Relaxed structures from a DFT study of Ti on Ga's site at the As core of the 90° Shockley partial in GaAs (F-43m)

They can include metastable forms and reference structures, such as a clean host or a free molecule. Learned potentials proposed many of the starting structures, and made any amorphous part.

The defect in the dipole's cell (As288Ga287Ti, charge +1), relaxed in r2SCAN:
576
Lattice="19.6274 -19.6999 0.0151 21.968 19.6999 -0.0305 0 0 16.0337" pbc="T T T"
As 20.429 -16.825 0.025
Ga 22.718 -15.995 0.021
As 15.679 -13.527 0.023
As 22.614 -13.543 0.013
Ga 17.997 -12.706 0.02
As 10.983 -10.25 0.024
As 17.967 -10.244 0.013
Ga 20.286 -9.429 0.008
As 20.321 -6.97 0.006
Ga 29.451 -6.278 0.003
Ga 8.596 -6.13 0.021
Ga 15.701 -6.139 0.004
Ga 22.64 -6.149 0
As 8.505 -3.666 0.025
As 15.825 -3.68 0
As 22.767 -3.689 -0.004
Ga 3.805 -2.875 0.022
Ga 18.187 -2.866 0.001
As 18.53 -0.42 -0.001
As 38.08 -0.415 0.044
Ga 1.105 0.419 0.031
As 21.152 2.876 -0.009
As 35.433 2.853 0.025
As 14.357 3.002 -0.006
Ga 30.621 3.59 0.028
Ga 23.491 3.704 -0.011
Ga 37.749 3.711 0.008
Ga 16.647 3.759 -0.007
As 30.621 6.085 0.012
As 16.711 6.193 0.001
As 23.591 6.161 -0.007
Ga 19.006 7.004 -0.006
Ga 25.926 6.963 -0.003
Ga 32.95 6.96 0.003
As 25.952 9.428 -0.002
As 19.019 9.451 0.002
Ga 14.422 10.224 0.018
Ga 28.279 10.244 0.01
Ga 21.319 10.271 -0.006
As 21.273 12.727 -0.002
As 28.248 12.715 -0.001
Ga 16.647 13.533 0.018
Ga 23.578 13.541 -0.006
As 23.466 15.999 -0.008
Ga 18.798 16.832 0.015
As 36.156 -3.711 0.056
Ga 31.716 -3.076 0.059
As 31.64 -0.654 0.092
As 3.458 -0.42 0.075
Ga 7.895 0.422 0.076
Ga 35.694 0.38 0.128
As 14.38 12.663 0.052
Ga 13.899 0.62 0.246
Ga 11.627 0.618 1.332
As 12.232 -3.574 1.866
Ga 24.348 0.417 1.925
As 10.969 2.935 1.905
As 16.981 -16.81 2.034
Ga 19.281 -15.98 2.029
As 19.169 -13.527 2.022
As 26.042 -13.506 1.993
Ga 14.492 -12.717 2.029
Ga 21.471 -12.709 2.015
As 21.435 -10.255 2.011
As 28.302 -10.261 1.987
As 14.475 -10.241 2.017
Ga 30.613 -9.506 1.999
Ga 9.817 -9.401 2.033
Ga 16.806 -9.421 2.02
Ga 23.736 -9.431 2.008
As 30.591 -7.085 1.998
As 16.842 -6.954 2.022
As 23.764 -6.98 2.004
As 9.826 -6.906 2.021
Ga 26.07 -6.175 1.997
Ga 12.173 -6.062 1.952
Ga 19.178 -6.146 2.012
As 5.019 -3.679 2.034
As 19.305 -3.686 2.015
As 26.169 -3.721 1.992
Ga 21.646 -2.854 1.996
Ga 28.476 -2.925 1.997
Ga 14.671 -2.82 1.983
As 29.047 -0.514 2.003
As 21.979 -0.407 1.98
Ga 17.487 0.432 2.019
Ga 39.267 0.434 1.999
As 31.842 2.746 2.038
As 4.235 2.873 2.01
As 17.719 2.882 1.999
As 24.657 2.866 1.978
Ga 27.045 3.646 1.982
Ga 34.224 3.647 2.031
Ga 20.03 3.71 1.995
Ga 6.488 3.76 1.969
Ga 13.216 3.826 1.975
As 27.102 6.121 1.991
As 34.13 6.124 2.009
As 13.27 6.242 2.001
As 20.13 6.165 1.997
Ga 29.454 6.912 2.027
Ga 8.701 7.012 1.95
Ga 15.576 6.996 2.005
Ga 22.443 6.99 1.996
As 15.575 9.432 2.014
As 22.472 9.448 1.999
As 29.47 9.409 2.011
Ga 17.864 10.262 2.003
Ga 24.789 10.265 1.999
As 17.816 12.711 2.006
As 24.757 12.728 2
Ga 20.105 13.538 2.001
Ga 27.076 13.556 2.004
As 19.988 15.991 1.997
Ga 22.272 16.817 1.992
As 21.965 19.275 1.995
Ga 32.855 -6.228 2.073
As 32.781 -3.788 2.132
Ga 7.339 -2.811 2.068
Ga 34.998 -2.833 2.054
As 15.181 -0.401 2.064
As 34.414 -0.427 2.106
Ga 4.632 0.428 2.07
As 7.023 -0.355 2.206
Ti 31.651 0.235 2.258
As 11.756 -0.367 3.671
Ga 11.167 -2.767 3.923
Ga 27.724 0.346 3.865
Ga 35.806 0.409 3.922
Ga 9.86 3.81 3.938
As 9.847 6.236 3.948
As 20.435 -16.821 4.033
Ga 22.723 -15.988 4.028
As 15.691 -13.524 4.029
As 22.615 -13.54 4.02
Ga 18.006 -12.704 4.026
Ga 24.905 -12.718 4.011
As 10.98 -10.264 4.034
As 24.862 -10.274 4.009
As 17.974 -10.247 4.02
Ga 27.157 -9.477 3.996
Ga 13.303 -9.39 4.014
Ga 20.29 -9.432 4.015
As 20.325 -6.976 4.011
As 27.154 -7.047 4.001
As 13.32 -6.899 3.991
Ga 29.463 -6.332 4.005
Ga 15.677 -6.111 4.023
Ga 22.638 -6.15 4.005
Ga 8.668 -6.022 4.031
As 29.454 -3.924 3.991
As 22.758 -3.695 3.999
As 36.201 -3.721 4.008
As 15.772 -3.642 4.031
As 8.689 -3.509 4.036
Ga 3.78 -2.887 4.027
Ga 25.076 -2.877 3.987
Ga 18.156 -2.848 4.013
As 3.448 -0.429 4.03
As 25.388 -0.43 3.953
As 38.163 -0.41 3.993
Ga 1.12 0.426 4.015
Ga 20.865 0.429 4.005
As 28.179 2.789 4.001
As 14.294 2.885 3.962
As 21.16 2.878 3.994
As 35.455 2.867 4.027
As 7.575 2.991 3.994
Ga 16.592 3.7 3.999
Ga 23.501 3.702 3.98
Ga 37.766 3.719 4.007
As 30.623 6.032 4.039
As 16.685 6.152 4.005
As 23.601 6.164 3.992
Ga 32.946 6.941 4.017
Ga 12.14 7.023 4.003
Ga 18.986 6.977 4
Ga 25.936 6.977 3.989
As 12.128 9.446 4.004
As 19.007 9.43 4.001
As 25.971 9.449 3.997
Ga 14.43 10.229 4.016
Ga 21.308 10.258 4.003
Ga 28.304 10.282 4.004
As 14.401 12.662 4.033
As 21.265 12.714 4.003
As 28.304 12.772 4
Ga 16.669 13.528 4.007
Ga 23.568 13.531 4.001
As 23.449 15.987 3.998
Ga 18.835 16.833 3.998
As 18.507 -0.402 4.06
Ga 14.061 0.422 4.058
Ga 30.619 3.508 4.078
Ga 31.663 -3.025 4.2
Ga 8.05 0.606 4.269
As 31.208 -0.624 4.718
Ga 10.32 0.609 5.358
As 28.885 -0.625 5.763
As 10.947 2.928 5.919
As 16.973 -16.815 6.046
Ga 19.277 -15.986 6.041
As 19.165 -13.532 6.033
As 26.043 -13.502 6.028
Ga 14.51 -12.699 6.029
Ga 21.469 -12.715 6.028
As 21.431 -10.261 6.022
As 28.309 -10.258 6
As 14.484 -10.23 6.015
Ga 30.611 -9.48 6.025
Ga 9.815 -9.403 6.033
Ga 16.813 -9.42 6.021
Ga 23.731 -9.439 6.011
As 30.607 -7.054 6.027
As 16.849 -6.959 6.014
As 23.752 -6.991 6.011
As 9.823 -6.909 6.034
Ga 26.058 -6.199 6.005
Ga 12.168 -6.061 6.014
Ga 19.182 -6.147 6.013
As 26.128 -3.755 6.001
As 4.996 -3.705 6.023
As 19.308 -3.69 6.006
As 12.222 -3.568 6.01
Ga 28.429 -3.018 5.971
Ga 21.646 -2.86 6.001
Ga 35.093 -2.918 6.025
Ga 7.308 -2.834 6.022
As 34.858 -0.455 5.976
As 21.978 -0.413 5.998
Ga 24.309 0.435 5.962
Ga 39.293 0.432 5.99
As 4.232 2.885 6.019
As 17.703 2.873 6.006
As 24.633 2.879 5.989
Ga 13.239 3.728 5.974
Ga 20.024 3.698 5.996
Ga 27.002 3.682 5.971
Ga 34.256 3.686 6.041
Ga 6.498 3.762 6.025
As 27.087 6.146 5.997
As 13.26 6.171 5.99
As 20.126 6.157 6.003
As 34.159 6.151 6.021
Ga 29.438 6.934 6.014
Ga 8.707 7.008 5.968
Ga 15.558 6.978 6.007
Ga 22.442 6.979 5.997
As 15.57 9.419 6.016
As 22.469 9.438 6.004
As 29.463 9.424 6.008
Ga 17.864 10.244 6.004
Ga 24.787 10.251 6.002
As 17.824 12.691 5.999
As 24.749 12.714 6.003
Ga 20.11 13.535 6.008
Ga 27.066 13.535 5.999
As 19.997 15.99 6.002
Ga 22.282 16.822 6.006
As 22.007 19.286 6.005
Ga 32.902 -6.277 6.068
As 32.881 -3.85 6.121
Ga 14.635 -2.789 6.058
As 6.776 -0.413 6.105
Ga 4.48 0.432 6.054
Ga 17.335 0.431 6.064
As 31.938 2.789 6.128
As 14.935 -0.338 6.195
Ga 32.602 0.396 6.426
As 10.183 -0.398 7.68
Ga 27.865 0.408 7.848
Ga 10.821 -2.794 7.925
As 25.476 -0.421 7.917
Ga 9.872 3.777 7.936
As 20.439 -16.822 8.046
Ga 22.725 -15.988 8.041
As 15.681 -13.527 8.04
As 22.624 -13.535 8.031
Ga 17.999 -12.705 8.038
Ga 24.904 -12.675 8.021
As 10.979 -10.255 8.042
As 17.967 -10.245 8.03
As 24.877 -10.235 8.017
Ga 13.31 -9.418 8.022
Ga 20.285 -9.43 8.025
Ga 27.181 -9.436 8.004
As 20.318 -6.971 8.022
As 27.199 -6.992 8.009
As 13.349 -6.941 7.998
Ga 29.505 -6.205 8.022
Ga 8.593 -6.128 8.038
Ga 15.697 -6.141 8.021
Ga 22.635 -6.15 8.014
As 29.561 -3.753 8.008
As 36.227 -3.786 8.015
As 8.502 -3.665 8.043
As 15.822 -3.681 8.016
As 22.753 -3.69 8.009
Ga 3.808 -2.879 8.042
Ga 18.183 -2.866 8.016
Ga 25.074 -2.863 7.994
As 18.53 -0.42 8.014
As 38.242 -0.432 8.015
Ga 20.86 0.431 7.993
Ga 35.936 0.385 7.961
As 28.189 2.846 7.961
As 35.455 2.826 8.04
As 7.624 2.887 8.008
As 21.149 2.879 8.005
As 14.359 3.001 8.01
Ga 23.488 3.706 7.995
Ga 37.76 3.715 8.027
Ga 16.648 3.76 8.008
As 30.606 6.096 8.026
As 9.839 6.206 7.966
As 16.711 6.194 8.011
As 23.588 6.163 8.006
Ga 12.14 6.982 7.992
Ga 19.007 7.003 8.009
Ga 25.923 6.965 8.006
Ga 32.941 6.953 8.018
As 12.134 9.408 7.997
As 25.949 9.43 8.012
As 19.018 9.451 8.014
Ga 14.432 10.206 8.028
Ga 28.277 10.243 8.015
Ga 21.32 10.267 8.011
As 21.275 12.722 8.013
As 28.245 12.715 8.011
Ga 16.686 13.475 8.01
Ga 23.58 13.538 8.012
As 23.468 15.996 8.011
Ga 18.85 16.803 8.016
As 3.475 -0.421 8.1
Ga 1.13 0.424 8.063
Ga 7.889 0.42 8.097
Ga 30.597 3.609 8.055
As 14.405 12.64 8.058
Ga 31.876 -3.028 8.178
Ga 13.9 0.619 8.265
As 32.445 -0.646 8.696
Ga 11.629 0.616 9.345
As 34.7 -0.611 9.826
As 12.233 -3.572 9.883
As 28.736 -0.476 9.912
Ga 24.33 0.426 9.944
As 10.97 2.933 9.921
Ga 19.287 -15.981 10.05
As 19.169 -13.53 10.039
As 26.042 -13.506 10.011
Ga 14.468 -12.745 10.042
Ga 21.472 -12.709 10.032
As 14.463 -10.261 10.033
As 21.435 -10.256 10.026
As 28.303 -10.262 10.004
Ga 30.613 -9.514 10.01
Ga 9.815 -9.397 10.047
Ga 16.796 -9.433 10.036
Ga 23.736 -9.431 10.022
As 30.601 -7.092 10.011
As 16.835 -6.963 10.038
As 23.761 -6.98 10.017
As 9.825 -6.903 10.037
Ga 19.171 -6.151 10.028
Ga 26.067 -6.174 10.007
Ga 12.173 -6.06 9.969
As 19.297 -3.689 10.031
As 26.154 -3.719 9.997
Ga 35.104 -3.029 10.034
Ga 21.635 -2.856 10.011
Ga 28.461 -2.936 9.998
Ga 14.673 -2.817 10.001
As 21.969 -0.408 9.996
Ga 17.495 0.432 10.039
Ga 39.282 0.434 10.031
As 4.236 2.872 10.031
As 17.722 2.884 10.016
As 24.642 2.872 9.993
Ga 34.153 3.566 10.027
Ga 20.033 3.711 10.015
Ga 27.02 3.657 9.997
Ga 6.488 3.759 9.987
Ga 13.217 3.823 9.991
As 27.093 6.13 10.007
As 34.101 6.071 10.017
As 13.272 6.237 10.016
As 20.13 6.167 10.017
Ga 29.438 6.94 10.035
Ga 8.7 7.01 9.966
Ga 15.58 6.987 10.02
Ga 22.444 6.987 10.015
As 15.581 9.419 10.03
As 22.47 9.447 10.02
As 29.462 9.427 10.023
Ga 17.87 10.25 10.025
Ga 24.788 10.262 10.019
As 17.824 12.697 10.031
As 24.754 12.726 10.021
Ga 20.112 13.527 10.023
Ga 27.074 13.552 10.022
As 19.998 15.98 10.024
Ga 22.28 16.812 10.017
As 21.975 19.272 10.026
As 16.987 -16.814 10.052
Ga 32.889 -6.322 10.103
As 5.016 -3.682 10.055
Ga 7.336 -2.812 10.088
As 15.189 -0.4 10.081
Ga 4.63 0.426 10.101
As 31.7 2.766 10.105
As 32.861 -3.9 10.191
As 7.02 -0.356 10.23
Ga 30.987 0.391 10.326
As 11.759 -0.366 11.685
Ga 11.169 -2.765 11.939
Ga 27.664 0.38 11.925
Ga 22.722 -15.99 12.048
As 15.675 -13.54 12.042
As 22.612 -13.543 12.037
Ga 17.995 -12.716 12.04
Ga 24.902 -12.721 12.028
As 10.981 -10.261 12.045
As 17.967 -10.257 12.035
As 24.858 -10.278 12.024
Ga 27.153 -9.482 12.011
Ga 13.302 -9.39 12.028
Ga 20.284 -9.438 12.03
As 27.146 -7.051 12.011
As 20.319 -6.981 12.026
As 13.321 -6.898 12.006
Ga 29.456 -6.345 12.009
Ga 22.632 -6.152 12.018
Ga 15.678 -6.111 12.04
Ga 8.668 -6.02 12.048
As 29.446 -3.934 11.983
As 22.748 -3.697 12.011
As 15.774 -3.641 12.049
Ga 25.063 -2.877 11.999
Ga 18.159 -2.847 12.033
As 25.351 -0.426 11.985
As 38.077 -0.429 11.973
Ga 20.88 0.428 12.036
Ga 35.698 0.415 11.984
As 28.156 2.814 12.024
As 14.296 2.885 11.98
As 21.162 2.878 12.016
As 35.417 2.86 12.024
As 7.575 2.988 12.011
Ga 16.594 3.7 12.017
Ga 23.503 3.699 12.009
Ga 37.752 3.701 12.014
Ga 9.859 3.805 11.953
As 9.845 6.23 11.963
As 16.686 6.152 12.026
As 23.602 6.161 12.014
Ga 32.941 6.944 12.025
Ga 12.139 7.015 12.017
Ga 18.986 6.979 12.023
Ga 25.938 6.972 12.016
As 12.127 9.436 12.017
As 19.005 9.433 12.032
As 25.971 9.446 12.019
Ga 14.439 10.189 12.042
Ga 21.307 10.257 12.026
Ga 28.301 10.286 12.024
As 21.26 12.715 12.033
As 28.303 12.774 12.019
Ga 16.676 13.496 12.043
Ga 23.566 13.53 12.025
As 23.443 15.987 12.028
Ga 18.835 16.817 12.022
As 20.434 -16.825 12.056
As 36.213 -3.755 12.072
As 8.69 -3.508 12.053
Ga 3.776 -2.889 12.051
As 3.433 -0.431 12.059
As 18.517 -0.402 12.082
Ga 1.098 0.42 12.058
Ga 14.063 0.421 12.073
Ga 30.566 3.62 12.094
As 30.597 6.103 12.063
As 14.417 12.612 12.072
Ga 31.667 -3.069 12.164
Ga 8.053 0.604 12.289
As 31.143 -0.662 12.551
Ga 10.321 0.609 13.37
As 28.914 -0.638 13.768
As 10.948 2.928 13.935
As 19.154 -13.54 14.048
As 26.04 -13.507 14.044
Ga 14.51 -12.697 14.046
Ga 21.46 -12.722 14.042
As 21.424 -10.267 14.037
As 28.301 -10.268 14.015
As 14.485 -10.229 14.029
Ga 30.605 -9.494 14.035
Ga 9.818 -9.402 14.049
Ga 16.814 -9.42 14.037
Ga 23.724 -9.444 14.026
As 30.587 -7.073 14.037
As 16.851 -6.958 14.03
As 23.744 -6.995 14.024
As 9.826 -6.908 14.049
Ga 26.048 -6.203 14.015
Ga 12.17 -6.06 14.03
Ga 19.185 -6.147 14.03
As 26.112 -3.756 14.007
As 4.998 -3.706 14.043
As 19.313 -3.69 14.025
As 12.224 -3.567 14.026
Ga 28.417 -3.038 13.968
Ga 21.653 -2.86 14.024
Ga 7.309 -2.834 14.039
As 34.767 -0.461 14.043
As 21.998 -0.414 14.034
Ga 24.338 0.427 14.029
Ga 39.165 0.417 14.036
As 4.232 2.881 14.037
As 17.703 2.873 14.025
As 24.638 2.875 14.022
Ga 13.239 3.729 13.99
Ga 20.026 3.697 14.018
Ga 27.006 3.669 14.02
Ga 6.497 3.758 14.041
As 27.09 6.138 14.028
As 13.259 6.171 14.009
As 20.127 6.156 14.024
As 34.159 6.162 14.03
Ga 8.704 7 13.982
Ga 15.559 6.973 14.032
Ga 22.443 6.977 14.019
As 22.47 9.437 14.025
As 29.46 9.438 14.036
Ga 24.788 10.25 14.023
Ga 17.858 10.253 14.037
As 24.75 12.712 14.023
Ga 20.097 13.544 14.035
Ga 27.067 13.533 14.019
As 19.975 16.003 14.044
Ga 22.263 16.827 14.032
As 21.924 19.285 14.027
As 16.951 -16.821 14.059
Ga 19.263 -15.996 14.055
Ga 32.883 -6.304 14.075
As 32.84 -3.88 14.109
Ga 35.041 -2.924 14.06
Ga 14.637 -2.789 14.075
As 6.775 -0.414 14.124
Ga 4.48 0.429 14.073
Ga 17.337 0.431 14.083
As 31.916 2.837 14.077
Ga 34.238 3.701 14.057
Ga 29.431 6.956 14.053
As 15.57 9.412 14.051
As 17.811 12.705 14.054
As 14.936 -0.337 14.211
Ga 32.505 0.447 14.182
As 10.189 -0.397 15.694
Ga 10.824 -2.794 15.941
Ga 24.894 -12.689 16.036
As 24.858 -10.254 16.033
Ga 27.159 -9.467 16.019
Ga 13.314 -9.414 16.037
As 27.154 -7.034 16.022
As 13.352 -6.939 16.013
As 29.451 -3.857 16.013
Ga 25.092 -2.86 16.022
As 25.557 -0.429 15.971
Ga 28.014 0.341 15.993
Ga 20.862 0.428 16.016
As 28.224 2.81 15.996
As 7.626 2.888 16.024
Ga 9.873 3.779 15.952
As 9.839 6.208 15.983
Ga 12.139 6.987 16.01
As 12.128 9.414 16.016
